First-principles data

CCSD(T)//ωB97X-D3(BJ) run on gas-phase ion-pair formation e⁻ + MgCp(SMe) → Mg(SMe)⁺ + Cp⁻ + e⁻ (remark: not checked against measurements) finished: 0 K thermochemical limit for the reaction = 8.89 eV
HISS + one-dimensional multiphonon theory with HSE06 coupling run on tetragonal rutile tin dioxide, Bi_Sn defect, total magnetic moment 0 μB for q = +1 and 1 μB for q = 0 (remark: from an extrapolated curve; near or past the s-wave limit, so it only shows fast capture; such values missed their lab check badly, and real capture can be far faster) finished: σ_n (direct multiphonon, 300 K, q = +1) = 2.2e-12 cm²
PBEsol ΔSCF on r2SCAN+rVV10 geometries run on hydroxylated α-Al2O3(0001) termination with 15.3 μ-OH/nm², O atom (in a molecule with no bond to the surface; bonded to C and Hf; accepting an H bond from O) of intact adsorbed Hf(MeCp)2Me(OMe), adsorbate coverage of 0.73 per nm² (remark: not checked against measurements) finished: core-level O 1s binding-energy shift (relative to O bonded to C and Hf in gaseous Hf(MeCp)2Me(OMe)) = -0.90 eV
rev-vdW-DF2//r2SCAN+rVV10 run on hydroxylated monoclinic HfO2(001), with 7.6 bridging OH per nm², reaction O-H* + (O)2SiCl2* → (O)3SiCl* + HCl (later ligand exchange; following O-H* + SiCl4 → O-SiCl3* + HCl and then O-H* + O-SiCl3* → (O)2SiCl2* + HCl; the grafted Si is bonded to three O of the surface), 1.06 nm² cell (remark: r2SCAN+rVV10 missed its lab check on barriers; the products lie above the transition state; the saddle covers only part of the step; the saddle may be that of another motion) finished: activation energy = 1.33 eV, overall kinetic barrier (largest E_later − E_earlier over all pairs of states, counting desorption) = 2.00 eV
r2SCAN + one-dimensional multiphonon theory with HSE06 coupling run on diamond cubic Si in Fd-3m, Ga on Si's site next to Ga on Si's site, net spin 1 μB at charge -1 and 0 μB at charge -2 (remark: the pair isn't bound at some charges; other routes probably dominate; such values missed their lab check badly, and real capture can be far faster) finished: σ_n (direct multiphonon, 300 K, q = -1) = 5.3e-20 cm²
DFT-r2SCAN run on zinc-blende GaP in F-43m, Si on Ga's site next to a vacancy of Ga, charge -2 (remark: such values missed their lab check, which had only other elements; one k-point can split like atoms by about 0.3 eV) finished: P 2p E_B(defective) − E_B(pristine) in the initial-state picture for an atom 1.1 Å from the defect centre = -0.94 eV, P 2p core-electron binding energy shift ΔCEBE referenced to defect-free bulk (initial-state model, mean of 2 atoms at a distance of 2.9 Å from the defect centre) = -1.38 eV, P 2p core-electron binding energy shift ΔCEBE referenced to defect-free bulk (initial-state model, mean of 2 atoms at a distance of 3.0 Å from the defect centre) = -0.15 eV, Ga 2p core-electron binding energy shift ΔCEBE referenced to defect-free bulk (initial-state model, mean of 2 atoms at a distance of 3.2 Å from the defect centre) = -0.53 eV, Ga 2p core-electron binding energy shift ΔCEBE referenced to defect-free bulk (initial-state model, mean of 2 atoms at a distance of 3.3 Å from the defect centre) = -0.61 eV, P 2p E_B(defective) − E_B(pristine) in the initial-state picture for an atom 3.8 Å from the defect centre = -1.42 eV
DD-PBE0 on HSE06 geometries run on monoclinic ZrO2 in P21/c, Al on Zr's site next to interstitial H, charge -1, spin 1/2, about C1 symmetry, nucleus: Zr with 7 O at 2.08 to 2.25 Å, 3.31 Å from the atom with the most spin (remark: hardly checked against measurements for such a metal; this charge is never the stable one; the orbital term is left out, and may be large; the isotropic part lacks core polarization) finished: b(⁹¹Zr) (axial hf coupling, A∥ = a + 2b) = -4.92 MHz
DFT-PBEsol run on Mn at the coincidence-site interface formed by Ir(111) and wurtzite-type AlN(000-1) with N termination, areal solute density 1/0.77 nm⁻², commensurate 4:3 surface cells, θ = 30°, ε(AlN) = 1%, 1% (remark: the same calculation in r2SCAN missed its lab check; an idealized interface, with no sites tried inside the AlN; the fracture surfaces are metastable) finished: Δ(2γ_int) per solute atom in the Rice-Wang model, solute on the Ir fracture surface (negative = embrittling) = -0.05 eV
PBEsol ΔSCF on r2SCAN+rVV10 geometries run on clean rutile TiO2(110) surface, surface Ti atom (bonded to 5 O, and to Cl of the adsorbate; 1.3 Å below the adsorbate-free surface's top heavy atom; one of 3 alike) beside the adsorbed product of the step TiCl4 → TiCl3* + Cl*, adsorbate coverage of 0.87 per nm² (remark: its lab check passed, but had no case like this; its calibration, in a metal, may not carry over; the product may have lower forms; less sure, as electrons probably drifted into a level that the hole pulls down; less sure for a transition metal in a compound) finished: binding energy E_b of the titanium 2p3/2 level with respect to the vacuum level of the surface without adsorbates (calibrated to one measured line) = 463.40 eV
optB88-vdW//rev-vdW-DF2 run on reaction Al(hfac)Cl2* → AlCl2* + hfac* on Al/Cu-terminated η2-CuAl(001) (axes b < c < a), hfac: hexafluoroacetylacetonate (remark: the same calculation in rev-vdW-DF2 missed its lab check) finished: activation barrier relative to the adsorbed reactant = 1.49 eV, apparent activation barrier, referenced to the gas-phase reactant = -1.93 eV
optB88-vdW//rev-vdW-DF2 run on the reaction Ir(CH2CHCH2)(CO)3* → Ir(CH2CHCH2)(CO)2* + CO* on Ir(111) precovered with 5.6 NH per nm², 1.61 nm² cell (remark: the same calculation in rev-vdW-DF2 missed its lab check on clean surfaces' barriers; a bond is so stretched that an adsorbate may be little more than its pieces; a ligand is bound by another atom than usual; the layer rearranges into a higher form than its reference, and a lower one may exist; an adsorbed state may be short-lived; the layer has a lower arrangement that the search missed; the search may have missed a lower arrangement of the layer) finished: activation barrier relative to the adsorbed reactant = 0.03 eV
r2SCAN + one-dimensional multiphonon theory with HSE06 coupling run on rutile germanium dioxide in P42/mnm, Pd_Ge defect, total magnetic moment 0 μB for q = 0 and 1 μB for q = -1 (remark: such values missed their lab check badly, and real capture can be far faster) finished: σ_n (direct multiphonon, 300 K, q = 0) = 3.2e-17 cm²
HSE06 on r2SCAN geometries run on InP in F-43m, interstitial H at the P core of the perfect 60° dislocation, Burgers vector 1/2⟨110⟩, line along ⟨110⟩, glide plane (111), core structure: glide set, with a 5/7 ring and a single period, one defect per 16.7 Å of line (remark: not checked against measurements) finished: lowest-formation-energy charge state in the dislocation core, E_F − E_V = 63% of E_g = 1 e, equilibrium charge state q in the bulk for E_F = E_VBM + 63% of E_g = 1 e, +1/-1 charge-state transition energy in the bulk crystal, away from the dislocation, referenced to the bulk valence band edge = 1.33 eV
DFT-r2SCAN run on monoclinic gallium oxide, (C_O–Ga_i) defect complex, ground-state structure at each charge state q (remark: its two charges lie on unlike sites or axes; not checked against measurements) finished: transition level (1+/3+) above E_v = 1.06 eV, pressure coefficient of ε(+3/+1) − E_V = 1 meV/GPa, d[E_C − ε(+3/+1)]/dP = 44 meV/GPa
DFT-PBEsol run on α-cristobalite SiO2(101) slab bearing 4.9 single silanols (≡Si-OH) per square nanometer of surface, band of the O-H stretch of OH bonded to Hf and Si (one mode per cell) at the reacting site before the step O-Hf(OMe)3* → O-HfH(OMe)2* + H2C=O (earlier: Hf(OMe)4 monomer binds at O-H and loses OMe as MeOH), 1.6 nm² per periodic cell (remark: not checked against measurements) finished: out-of-plane IR intensity per cell = 43 km/mol
LDA + Landauer transport run on Ni-site Mn in the Σ5 (210)/[001] symmetric tilt GB of NiAl with the CsCl structure, solute coverage 5.45 atoms/nm² (remark: the same calculation in r2SCAN missed its lab check on pure metals' clean boundaries; the solute changed the boundary's structure; what a magnetic solute adds depends strongly on the functional; may not be converged) finished: added area-specific resistance vs. the undoped boundary = 0.106 fΩ m², RA product = 0.880 fΩ m², average reflection probability R = 47.4 %, G/A (Landauer) = 0.5386 ×10¹⁵ S/m²
TASK run on oxygen vacancy near the a-La2O3/a-SiO2 interface, layer: amorphous SiO2, distance from interface 2: 5.8 Å, bonded atoms: 2 Si (remark: one site in one model; includes a wider rearrangement of the stack; not converged with the cell's size; an unsure charge correction; the same calculation in HSE06 missed its lab check) finished: thermodynamic charge-state transition energy (+2/0) measured from the valence band top of amorphous La2O3 = 2.43 eV
DFT-HSE06 run on interstitial H in amorphous In-Mg-Zn oxide (In:Mg:Zn = 3:1:2), mean over sites (remark: a learned potential made the glass; not checked against measurements; leaves out levels buried in the valence band, so may be too shallow; some of its traps are shallow in r2SCAN, and may ionise in a larger cell) finished: filled KS level relative to the conduction band edge, charge state -1, as a hydroxyl next to two trapped electrons = -0.80 eV
DFT-r2SCAN run on CdTe in F-43m, in uniaxial strain normal to (100), lateral lattice held finished: elastic strain energy per atom under a tensile strain of 18% = 158.3 meV atom⁻¹, elastic strain energy per atom under a tensile strain of 21% = 209.7 meV atom⁻¹, elastic strain energy per atom under a tensile strain of 24% = 266.5 meV atom⁻¹
HSE06 ΔSCF on r2SCAN geometries run on non-crystalline In–Ga–Zn oxide with [In]:[Ga]:[Zn] = 1:1:4, O atom (neighbours Zn at 1.88 Å (which has 4 O), Zn at 1.92 Å (4 O), In at 2.27 Å (6 O), Zn at 2.47 Å (4 O); 2.57 Å from the defect) at an O vacancy with one H 2.9 Å away (charge -1; as H on metal; the missing O was bonded to 4 Zn; the metals nearest to the vacant site are Zn at 1.1 Å, Zn at 1.6 Å, Zn at 2.2 Å, Zn at 3.2 Å and Zn at 3.3 Å) (remark: not checked against measurements; a learned potential made the glass; metals trap two of the electrons, and in HSE06 such forms are almost never as stable as charge +1; includes a lasting rearrangement of the glass; without the cell's charged background, about 0.2 eV higher per unit of positive charge) finished: core-electron binding energy shift ΔCEBE of O 1s from the O mean in the defect-free film = -0.88 eV
HSE06 on r2SCAN geometries run on amorphous Ga-Zn-O with Ga:Zn = 1:5, Zn atom (bonded to 4 O; 3.54 Å from the defect) at an O vacancy holding one H (charge +1; as H on metal; the missing O was bonded to 1 Ga and 3 Zn; nearest metals Ga at 1.7 Å, Zn at 2.0 Å, Zn at 2.3 Å, Zn at 2.4 Å and Zn at 3.4 Å) (remark: such values missed their lab check; a learned potential made the glass) finished: ⁶⁷Zn quadrupolar coupling constant C_Q = 16.0 MHz
DFT-r2SCAN run on non-crystalline In–Ga–Zn oxide with [In]:[Ga]:[Zn] = 2:1:2, In atom (bonded to 5 O; to 6 O without the defect; 3.95 Å from the defect) at an O vacancy holding one H (charge +1; as H on metal; the missing O was bonded to 2 Ga and 1 Zn; nearest metals Ga at 1.7 Å, Zn at 2.1 Å, Ga at 2.8 Å, Zn at 2.9 Å and In at 3.4 Å) (remark: such values missed their lab check, which had only other elements; a learned potential made the glass; includes a lasting rearrangement of the glass) finished: QCC C_Q for In-115 = 162 MHz, electric field gradient asymmetry parameter = 0.58
harmonic transition-state theory on r2SCAN+rVV10//rev-vdW-DF2 run on the reaction Al(C2H5)3* → Al(C2H5)2* + C2H5* on Al/Co-terminated CoAl(110) precovered with 2.2 CH2CHCH2 per nm², 0.91 nm² cell (remark: the same calculation in rev-vdW-DF2 missed its lab check on clean surfaces' barriers; an adsorbed state may be short-lived; no saddle, as the path falls straight to the products; the slab's lower magnetic state isn't used; may be too fast, as any rise to the separated fragments isn't counted) finished: 200 °C forward rate constant, log10(k/s⁻¹) = 11.4, 300 °C forward rate constant, log10(k/s⁻¹) = 11.4, 400 °C forward rate constant, log10(k/s⁻¹) = 11.4
r2SCAN+rVV10 run on SiH2(NHtBu)2 adsorbed on hydroxylated bixbyite In2O3(111), with 3.4 bridging OH per nm², coverage 0.56 per nm², intact (remark: at best metastable, as a reacted form is lower in r2SCAN+rVV10) finished: substrate deformation energy E_def,sub = 0.68 eV, ΔE_def of the adsorbate = 1.96 eV, interaction term of the adsorption energy, with adsorbate and surface in their deformed geometries = -4.55 eV, dispersion component of the adsorption energy from the nonlocal correlation functional = -0.85 eV
optB86b-vdW on r2SCAN geometries run on ruthenium aluminide in Pm-3m, vacancy-mediated rhenium diffusion, starting from Re_Ru + V_Ru, lowest-energy pair with Re moved to the Al site (remark: the same calculation in r2SCAN missed its lab check; an upper bound) finished: activation energy for diffusion with a frozen-in vacancy concentration = 2.10 eV
RPBE//rev-vdW-DF2 run on Al(CH3)3 adsorbed on (110)-oriented, Al/Rh-terminated RhAl after predeposition of 15.8 Al atoms per nm², slab cell with a surface area of 1.01 nm² (remark: the same calculation in rev-vdW-DF2 missed its lab check on clean surfaces) finished: adsorption energy, with more negative values meaning stronger binding = -0.26 eV, adsorption energy difference from the bare surface (positive if weaker) = 0.16 eV
RPBE on r2SCAN geometries run on Ga interstitial in a-Ta4N, relaxed from the largest voids, site-averaged (remark: not checked against measurements; a learned potential made the glass) finished: insertion energy relative to bulk Ga = -0.49 eV
LAK on r2SCAN geometries run on non-crystalline In–Ga–Zn oxide with [In]:[Ga]:[Zn] = 1:2:1, O atom (bonded to 2 Ga and 1 Zn at 1.84 to 2.33 Å), quenched sample no. 7, free of defects (remark: such values missed their lab check; a learned potential made the glass) finished: ¹⁷O QCC (C_Q) = 4.84 MHz
optB88-vdW//rev-vdW-DF2 run on cyclo[C(CH2CH3)(SiCl2)CHCHCHCH]* → (EtCp)* + SiCl2* on the Ni/Si-terminated NiSi(010) surface (axes b < a < c) (remark: not checked against measurements) finished: Δ_rE for separately adsorbed species = -0.26 eV
RPBE-D3//r2SCAN+rVV10 run on Si2H6 adsorbed on the clean GaAs(110) surface, non-dissociative adsorption, θ = 0.74 nm⁻² (remark: the same calculation in r2SCAN+rVV10 missed its lab check) finished: E_ad (negative values indicate attraction to the surface) = -0.47 eV
RPBE run on Pd at the coincidence interface of Mo(110) with β-Si3N4(0001), one solute atom per 1.05 nm², matched at 15:2 surface cells, rotated by 19.5°, Si3N4 strained by 3.6% and 1.5% (remark: the same calculation in r2SCAN missed its lab check; an idealized interface, with no sites tried inside the Si3N4; the fracture surfaces are metastable; the parted face has a broken bond, near which the guest sits; includes a transfer of charge that parted faces wouldn't have) finished: change in ideal work of separation per segregant atom, Rice-Wang thermodynamic model, segregant on the Si3N4 fracture surface (negative if embrittling) = 0.37 eV
RPBE//rev-vdW-DF2 run on NH2NH* on Rh(211) at an EtCp precoverage of 1.7 nm⁻², slab cell with a surface area of 1.78 nm² (remark: the same calculation in rev-vdW-DF2 missed its lab check on clean surfaces) finished: formation energy referenced to gas-phase NH3 and H2 = 1.41 eV